[r2SCAN+rVV10//rev-vdW-DF2] loss of one N(CH3)2 ligand from Al(N(CH3)2)2(Me-amd)* to give Al(N(CH3)2)(Me-amd)* + N(CH3)2* on IrAl(110) (Al/Ir-terminated), Me-amd: N,N'-dimethylacetamidinate (remark: the same calculation in rev-vdW-DF2 missed its lab check): E_TS − E_IS, with the adsorbed reactant as initial state = 1.02 eV, saddle-point energy with respect to the gaseous reactant = -2.11 eV